Computed values

With PBEsol, we obtain for KHI2 in I4/mcm, no. 140 an ε∞ (isotropic average) of 3.662, a long-wavelength refractive index n∞ averaged over polarisation directions of 1.914 and a birefringence (ne − no) of -0.307.

When unstrained Al2SrO4 (P21) is measured, the refractive index is 1.649 (at 589 nm, least principal value). Calculations on Al2SrO4 in C2, no. 5 (biaxially strained by +1.5% in the (010) plane) with r2SCAN+D4 yield an ε∞ (isotropic average) of 2.742 and a long-wavelength refractive index n∞ averaged over polarisation directions of 1.656.